O3PbPd2 (space group Cmmm) (under an applied pressure of 8 GPa) was studied in GGA-PBEsol, where its DOS within ~0.2 eV of E_F equals 0.698 states/eV per atom.
Within GGA-PBEsol, CIn (space group Fm-3m) is found to have a DOS within ~0.2 eV of E_F of 0.509 states/eV per atom, a mean Fermi velocity ⟨v_F⟩ of 7.918 10⁵ m/s, a shear modulus (VRH average) of 63.81 GPa, a polycrystalline Young's modulus (Hill) of 166.4 GPa, a C11 of 243.8 GPa and a C12 of 90.54 GPa.
Within GGA-PBEsol, CdCu2Sn (space group P-6m2) (+2.4% (11-20) biaxial strain, out-of-plane dimension fixed) is found to have a DOS within ~0.2 eV of E_F of 0.449 states/eV per atom, a mean Fermi velocity ⟨v_F⟩ of 9.705 10⁵ m/s and an average in-plane stress (tensile positive) of 4.399 GPa.
NiAs-type BiPt was studied in GGA-PBEsol, where its DOS within ~0.2 eV of E_F equals 0.459 states/eV per atom and its mean Fermi velocity ⟨v_F⟩ equals 9.244 10⁵ m/s.
B2 AlPt (space group Pm-3m) was studied in r2SCAN meta-GGA, where its DOS within ~0.2 eV of E_F equals 0.314 states/eV per atom and its mean Fermi velocity ⟨v_F⟩ equals 9.945 10⁵ m/s.
Pb7Sn (space group Pmm2) was studied in GGA-PBEsol, where its DOS within ~0.2 eV of E_F equals 0.291 states/eV per atom.
Within WC, S4VW (space group P-6m2) is found to have a DOS within ~0.2 eV of E_F of 0.380 states/eV per atom, a spin polarization P close to the Fermi level of -28.18 % and a largest on-site spin moment of 0.550 μ_B.
Within GGA-PBEsol, BaO3Ta (space group Pm-3m) is found to have a DOS within ~0.2 eV of E_F of 0.226 states/eV per atom, a shear modulus (VRH average) of 95.45 GPa, a polycrystalline Young's modulus (Hill) of 246.6 GPa, a C11 of 382.3 GPa, a C12 of 104.9 GPa and a C44 of 74.02 GPa.
O3V2 (space group R-3m) (under an applied pressure of 8 GPa) was studied in GGA-PBEsol, where its DOS within ~0.2 eV of E_F equals 0.333 states/eV per atom.
Within WC, MoSiC2 (space group P-4m2) (+3% biaxial strain in the (001) plane, other dimensions held) is found to have a DOS within ~0.2 eV of E_F of 0.673 states/eV per atom and a mean Fermi velocity ⟨v_F⟩ of 3.891 10⁵ m/s.
B2 MgGd (space group Pm-3m) was studied in GGA-PBE (remark: doubtful), where its DOS within ~0.2 eV of E_F equals 1.119 states/eV per atom and its spin polarization P close to the Fermi level equals -11.23 %.
Within GGA-PBEsol, CoLa2O6Sn (space group P4/mmm) (under an applied pressure of 6 GPa) (remark: doubtful: the k-mesh, or the interpolation on it, may be too coarse) is found to have a DOS within ~0.2 eV of E_F of 0.167 states/eV per atom and a spin polarization P close to the Fermi level of -18.24 %.
Within r2SCAN meta-GGA, MnSn2 (space group I4/mcm) is found to have a DOS within ~0.2 eV of E_F of 0.569 states/eV per atom, a spin polarization P close to the Fermi level of -17.36 % and a largest on-site spin moment of 3.087 μ_B. As measured, it has an ordered moment of 2.33 μB (for Mn).
Within GGA-PBEsol, AlAsNSb (space group P3m1) (at the lattice parameters of InAlNSb) is found to have a DOS within ~0.2 eV of E_F of 0.336 states/eV per atom.
PdSn (space group Pnma) was studied in GGA-PBEsol, where its DOS within ~0.2 eV of E_F equals 0.241 states/eV per atom.
MoReSe4 (space group P-6m2) (under an applied pressure of 1 GPa) was studied in PBE+D3(BJ), where its DOS within ~0.2 eV of E_F equals 0.532 states/eV per atom.
Within GGA-PBE, AlFeNi2 (space group P4/mmm) is found to have a DOS within ~0.2 eV of E_F of 0.805 states/eV per atom, a mean Fermi velocity ⟨v_F⟩ of 3.144 10⁵ m/s, a spin polarization P close to the Fermi level of -51.59 % and a largest on-site spin moment of 2.771 μ_B.
Al3N4W (space group P-6m2) (at the lattice parameters of WMo3N4) was studied in GGA-PBEsol, where its DOS within ~0.2 eV of E_F equals 0.346 states/eV per atom.
SrPbRu2O6 (space group I-42m) (+2.4% biaxial strain in the (100) plane) was studied in vdW-DF-cx, where its DOS within ~0.2 eV of E_F equals 0.590 states/eV per atom, its spin polarization P close to the Fermi level equals -24.90 % and its largest on-site spin moment equals 1.086 μ_B.
Co3Fe3Pt2 (space group P-4m2) (biaxially strained by +1% in the (001) plane) was studied in GGA-PBE, where its DOS within ~0.2 eV of E_F equals 0.994 states/eV per atom, its spin polarization P close to the Fermi level equals -62.68 %, its largest on-site spin moment equals 2.799 μ_B, its strain energy per atom equals 1.609 meV atom⁻¹ and its average in-plane stress (tensile positive) equals 2.204 GPa.
Si2V (space group I4/mmm) was studied in GGA-PBE, where its DOS within ~0.2 eV of E_F equals 0.414 states/eV per atom.
Within DFT-LDA, NbSb2Ta5 (space group P-4m2) (biaxially strained by -2% in the (001) plane) is found to have a DOS within ~0.2 eV of E_F of 0.361 states/eV per atom.
BiBr2Cr2I (space group Pmm2) was studied in DFT-LDA, where its DOS within ~0.2 eV of E_F equals 0.501 states/eV per atom, its spin polarization P close to the Fermi level equals 83.09 % and its largest on-site spin moment equals 3.149 μ_B.
Within r2SCAN meta-GGA, Ba2NbO6Zr (space group P4/mmm) is found to have a DOS within ~0.2 eV of E_F of 0.263 states/eV per atom.
HfZr (space group P-6m2) was studied in r2SCAN meta-GGA, where its DOS within ~0.2 eV of E_F equals 0.751 states/eV per atom and its mean Fermi velocity ⟨v_F⟩ equals 3.737 10⁵ m/s.
Within GGA-PBEsol, La2LiNiSb4 (space group P-4m2) is found to have a DOS within ~0.2 eV of E_F of 0.392 states/eV per atom.
Cl2Cu (space group Fm-3m) was studied in PBE+D4, where its DOS within ~0.2 eV of E_F equals 1.572 states/eV per atom, its mean Fermi velocity ⟨v_F⟩ equals 1.696 10⁵ m/s and its ΔE (vs. R-3m phase) equals 383.7 meV atom⁻¹.
CGeSi4Sn2 (space group Cm) (biaxially strained by +0.75% in the (001) plane) was studied in GGA-PBEsol, where its DOS within ~0.2 eV of E_F equals 0.120 states/eV per atom, its strain energy per atom equals 1.001 meV atom⁻¹ and its average in-plane stress (tensile positive) equals 1.095 GPa.
Within GGA-PBEsol, CuGaInO4 (space group R3m) (uniaxial strain ∥ [11-20]: +1.5%, transverse dimensions constant) is found to have a DOS within ~0.2 eV of E_F of 0.307 states/eV per atom, a spin polarization P close to the Fermi level of -86.05 % and a largest on-site spin moment of 0.592 μ_B.
Au4Zn (space group R-3m) (biaxially strained by -2.4% in the (0001) plane) was studied in GGA-PBE (remark: doubtful), where its DOS within ~0.2 eV of E_F equals 0.279 states/eV per atom and its strain energy per atom equals 12.83 meV atom⁻¹.
GePtRuSi (space group P4mm) was studied in DFT-LDA, where its DOS within ~0.2 eV of E_F equals 0.406 states/eV per atom and its mean Fermi velocity ⟨v_F⟩ equals 4.456 10⁵ m/s.
AlBr2Pb2Pd3 (space group Imm2) (at the lattice parameters of Pd3AlPb2I2) was studied in DFT-LDA (remark: doubtful: the k-mesh, or the interpolation on it, may be too coarse), where its DOS within ~0.2 eV of E_F equals 0.330 states/eV per atom.